First-principles data

Ga$_{2}$PSb (P3m1), neutral Sb on the P site (Sb$_\text{P}$), 36-atom cell, from the pure elements by DFT (PBE) => energy of formation 0.3 eV
cadmium monoxide (CdO), (110)-cut slab, about 9 Å thick, with Cu for the outermost Cd by DFT (PBEsol) => calculated band gap E$_{g}$ 0.0 eV
intermetallic MnFe$_{6}$ (C2/m) by DFT (PBEsol) => mean atomic volume 11 Å³ per atom
Ta$_{2}$Nb$_{2}$CN$_{3}$ (P3m1), (11$\bar{2}$0) face, 4.5 Å film by PET-OMat-S (machine-learned potential) => surface energy σ 2.7 J/m2